Simulation summary

Within DFT-r2SCAN, La2IrZn2 (space group C2/m) is found to have a color coordinate L* of 76, an a* of 3, a b* coordinate in CIELAB colour space of -1 and a C* value in CIELAB color space of 3.
intermetallic Hf3Rh2Zn3 (space group P-62m) was studied in DFT-r2SCAN, where its color coordinate L* equals 77, its a* equals 6, its b* coordinate in CIELAB colour space equals 0.00 and its C* value in CIELAB color space equals 6.